Computed values

wurtzite GaN in P6<sub>3</sub>mc, #186, fluorine interstitial neighboring manganese at the gallium position, charge +1, spin 1, about Cs symmetry, nucleus: Ga with 4 N at 1.93 to 2.02 Å, 3.23 Å from the atom with the most spin
functional: DFT-HSE06
remark: may be spin-contaminated; the isotropic part lacks core polarization
principal value of A(⁶⁹Ga) closest to zero: 28.6 MHz
⁶⁹Ga A-tensor eigenvalue of intermediate magnitude: 28.7 MHz
⁶⁹Ga principal hyperfine coupling constant (largest in magnitude): 34.7 MHz